Computed values

According to r²SCAN+rVV10, the band of the antisymmetric C-H stretch of CH2 bonded to two C (one mode per cell) at the reacting site after the step O-H* + Ru(EtCp)(dmpd) → O-Ru(EtCp)* + Hdmpd (dmpd = 2,4-dimethylpentadienyl) on α-cristobalite SiO2(101) with 4.9 single silanols per nm² (1.6 nm² cell) (remark: the product may have lower forms) has a mean length of the stretching bonds of 1.097 Å and a Cartesian force constant between the bond's two atoms (along the bond) of 28.7 eV/Å².
At the rev-vdW-DF2 on r²SCAN+rVV10 geometries level, one Kr atom in amorphous Al$_{2}$O$_{3}$ network (lowest-energy solute site in one amorphous cell, centred 2.5 Å from the nearest atom of the solute-free host, minimum solute–host separation r(Kr–O) = 2.72 Å) (remark: not checked against measurements; a learned potential made the glass; bonds of the glass change) shows a solution energy (from the free gas, negative if bound) of 2.18 eV.
According to DFT-PBEsol, Sn$_{2}$CuLi$_{2}$ [I4$_{1}$/amd] (at the r2SCAN equilibrium geometry) has a ballistic conductance per area (across the (001) plane) of 0.397 ×10¹⁵ S/m², a ballistic conductance per area (across the (100) plane) of 0.454 ×10¹⁵ S/m², a ballistic conductance per area (across the (110) plane) of 0.461 ×10¹⁵ S/m², a ballistic conductance per area (across the (101) plane) of 0.455 ×10¹⁵ S/m² and a ballistic conductance per area (across the (111) plane) of 0.461 ×10¹⁵ S/m².
At the ωB97X-D3(BJ) level, the gas-phase reaction Ru(tmm)(CO)2 + Si(OH)(NH2)3 → RuH(OSi(NH2)3)(tmm)(CO)2 (second reactant: a molecular model of a silanol on nitride; surface modeled: silicon nitride; tmm: trimethylenemethane) shows a Hirshfeld charge on the Ru in the first reactant of 0.34 e, a H-O distance (reacting bond in the second reactant) of 0.96 Å and a H-O Mayer bond order (reacting bond in the second reactant) of 0.94.
At the DFT-r2SCAN level, a Zn atom (bonded to 4 O; 3.16 Å from the defect) at interstitial H (charge -1; as H on metal; nearest metals In at 1.9 Å, In at 2.2 Å, In at 2.5 Å, In at 2.6 Å and Zn at 3.2 Å) in amorphous oxide with a metal composition of In:Ga:Zn = 4:1:1 (remark: not checked against measurements; a learned potential made the glass; usually not the lowest form at this charge; includes a lasting rearrangement of the glass; without the cell's charged background, about 0.2 eV higher per unit of positive charge; with the core hole its sign may differ) shows an initial-state Zn 1s binding-energy shift (relative to its element's mean in the defect-free film) of -0.36 eV and an initial-state Zn 1s binding-energy shift (relative to the same atom without the defect) of -0.30 eV.
At the r²SCAN-D4//ωB97X-D3(BJ) level, the product complex of the gas-phase ligand exchange Pt(MeCp)(CH3)3 + AlH(CH3)2 → PtH(MeCp)(CH3)2 + Al(CH3)3 (singlet state) (remark: not checked against measurements) shows an enthalpy at 298 K relative to the separated reactants of -102.2 kJ/mol.
According to a collision-limit estimate on PBE0-D3(BJ), the gas-phase reaction Sc(acnac)3 → Sc(acnac)2 + acnac (acnac: 4-methylamino-3-penten-2-onato) (remark: not checked against measurements; the functionals disagree widely) has a log10 of an upper bound on the high-pressure rate constant in s⁻¹ (200 °C) of -23.9, a log10 of an upper bound on the high-pressure rate constant in s⁻¹ (300 °C) of -16.0 and a log10 of an upper bound on the high-pressure rate constant in s⁻¹ (400 °C) of -10.4.
According to RPBE ΔSCF on r²SCAN+rVV10 geometries, a Cl atom (bonded to Mo, and to Ir of the surface; Cl-Mo 2.41 Å, Cl-surface Ir 2.39 Å; one of 2 alike) of intact adsorbed MoCl5 on adsorbate-free Ir(111) (0.98 nm⁻² coverage) (remark: not checked against measurements; may be in another magnetic state) has a core-level Cl 2p3/2 binding-energy shift (relative to Cl bonded to H in gaseous HCl, after adding the adsorbate-free surface's work function) of -3.70 eV.
According to r²SCAN + Landauer transport, the (11-21)[1-100] symmetric tilt grain boundary in AlB2-type TiB2 (remark: this method missed its lab check on pure metals' clean boundaries) has a specific resistance of 3.45 fΩ m², a mean electron reflection probability of 54.1 % and a Landauer conductance per area of 0.1567 ×10¹⁵ S/m².
According to ωB97M-V//ωB97X-D3(BJ), the gas-phase dissociation FeCpCl(CO)2⁻ → FeCp(CO)2⁻ + Cl (remark: not checked against measurements; far from the other functionals; the double hybrid and the other functionals disagree) has a dissociation energy at 0 K of 3.39 eV.
At the optB88-vdW//r²SCAN+rVV10 level, the reaction [C2H5O]* + Ru(EtCp)2 → EtCp* + [C2H5O]Ru(EtCp) (Ru(EtCp)2 = bis(ethylcyclopentadienyl)ruthenium) at a full inhibitor layer of ethanol (bound by EtOH → C2H5O* + ½ H2; 5.4 per nm²) on clean cobalt (0001) surface (1.47 nm² supercell) (remark: not checked against measurements) shows a reaction energy (from the separated reactants to the adsorbed products) of 1.91 eV and a reaction energy (from the separated reactants to the separated products) of 2.66 eV.
At the DFT-PBEsol level, layered hexagonal ZnO alloyed with Mg (25% of the cation sublattice), flat layers imposed (fully relaxed, single Zn$_{36}$Mg$_{12}$O$_{48}$ SQS) (remark: the same calculation in HSE06 missed its lab check) shows a theoretical band gap (counting any defect levels) of 1.24 eV.
According to r²SCAN+rVV10, a single layer of SnS-type SnSe (ε$_{biaxial}$ = +1%, nonpolar geometry using the polar state's lattice vectors) (remark: not checked against measurements) has an energy relative to the polar form of 102.91 meV per 4-atom cell.
At the transition-state theory on rev-vdW-DF2//r²SCAN+rVV10 level, 3-hexyne adsorbed on pristine (100) surface of TiN (1.16 nm² supercell) (remark: not checked against measurements) shows a Arrhenius activation energy of molecular desorption (250 °C) of 0.71 eV, a log10 of the rate constant of molecular desorption in s⁻¹ (150 °C) of 9.4, a log10 of the rate constant of molecular desorption in s⁻¹ (250 °C) of 11.1, a log10 of the rate constant of molecular desorption in s⁻¹ (350 °C) of 12.2 and a log10 of the rate constant of molecular desorption in s⁻¹ (450 °C) of 12.9.
According to PBE0-D3(BJ), the gas-phase reaction Ga(OtBu)3 + NH3 → Ga(NH2)(OtBu)2 + tBuOH has a magnitude of the transition state's imaginary frequency of 1137 cm-1, a N-H distance in the transition state (breaking bond) of 1.345 Å, a Ga-O distance in the transition state (breaking bond) of 1.978 Å, a O-H distance in the transition state (forming bond) of 1.183 Å and a Ga-N distance in the transition state (forming bond) of 1.955 Å.
At the HSE06 on r²SCAN geometries level, an In atom (bonded to 5 O; to 4 O without the defect; 3.99 Å from the defect) at an O vacancy holding one H (charge -1; as H on metal; the missing O was bonded to 3 In and 1 Zn; nearest metals Zn at 1.7 Å, In at 2.1 Å, In at 2.4 Å, In at 2.5 Å and In at 3.5 Å) in amorphous oxide with a metal composition of In:Ga:Zn = 3:1:2 (remark: such values missed their lab check, which had only other elements; a learned potential made the glass; it may ionize in a larger cell; metals trap two of the electrons, and in HSE06 such forms are almost never as stable as charge +1) shows a quadrupole coupling C_Q of ¹¹⁵In of -218 MHz.